Simulation summary

Task: estimate the DFT (PBEsol) result for CdZn3W4O16 in P2.
Answer: bulk modulus B<sub>0</sub> 147 GPa

Q: What does DFT (PBEsol) give for SrCaTi<sub>2</sub>N<sub>4</sub> in P4mm, tetragonal?
A: The bulk modulus B<sub>0</sub> is 137 GPa.

Q: What does PET-OMat-S (machine-learned potential) give for BeZnSnPbSb<sub>4</sub> in I-4, tetragonal?
A: The bulk modulus B<sub>0</sub> is 42 GPa.

Task: estimate the DFT (PBEsol) result for Na<sub>4</sub>Cu<sub>2</sub>PSb in Amm2, orthorhombic.
Answer: bulk modulus B<sub>0</sub> 31 GPa